Simulation summary

B1 PbS, W at an interstitial site (Wᵢ)
functional: r²SCAN+rVV10
remark: this charge state isn't settled
shortest W–S bond length, q = +6: 2.23 Å
shortest W–S bond length, q = +5: 2.27 Å
shortest W–S bond length, q = +4: 2.31 Å
shortest W–S bond length, q = +3: 2.29 Å
shortest W–S bond length, q = +1: 2.28 Å